Simulation summary

the study of a defect (r2SCAN, against HSE06's band edges) predicts that the Pd_i defect in InS in I4/mmm has a mid-gap defect formation energy in the most favourable chemical-potential limit of 1.55 eV and a ΔEf of the interstitial (EF at mid-gap, μ of the pure element) of 0.32 eV.

the study of a defect (r2SCAN+rVV10, against HSE06's band edges) predicts that the H_i defect in CdIn4Sb4Se in R3m has a mid-gap defect formation energy in the most favourable chemical-potential limit of 1.53 eV.

the study of a defect (r2SCAN+rVV10, against HSE06's band edges) gives the Al_i defect in PrTeI in Pmmn a mid-gap defect formation energy in the most favourable chemical-potential limit of 1.11 eV and a ΔEf of the interstitial (EF at mid-gap, μ of the pure element) of 1.11 eV.

the study of a defect (r2SCAN, against HSE06's band edges) predicts that the Mn_Ca defect in Ca3GeO in Pnma has a mid-gap defect formation energy in the most favourable chemical-potential limit of 1.43 eV and a defect formation energy at mid-gap on the lowest-energy site under the most favorable growth conditions of 1.42 eV.

the study of a defect (r2SCAN+rVV10, against HSE06's band edges, with one trapped carrier's self-interaction removed) gives the Ag_Cd defect in CdZn2Se3 in Cc a mid-gap defect formation energy in the most favourable chemical-potential limit of 0.33 eV and a defect formation energy at mid-gap on the lowest-energy site under the most favorable growth conditions of 0.33 eV.

the study of a defect (r2SCAN+rVV10, against HSE06's band edges, with one trapped carrier's self-interaction removed) predicts that the Cu_Cd defect in ordered Mg0.8Cd0.2Te in P3m1 has a mid-gap defect formation energy in the most favourable chemical-potential limit of 0.27 eV.

the study of a defect (r2SCAN, against HSE06's band edges) predicts that the Ni_Si defect in 4H-SiC has a mid-gap defect formation energy in the most favourable chemical-potential limit of 4.02 eV and a defect formation energy at mid-gap on the lowest-energy site under the most favorable growth conditions of 4.02 eV.

the study of a defect (r2SCAN, against HSE06's band edges) predicts that the Cu_i defect in Ca6Ge2O in P21/c has a mid-gap defect formation energy in the most favourable chemical-potential limit of 1.29 eV and a ΔEf of the interstitial (EF at mid-gap, μ of the pure element) of 1.04 eV.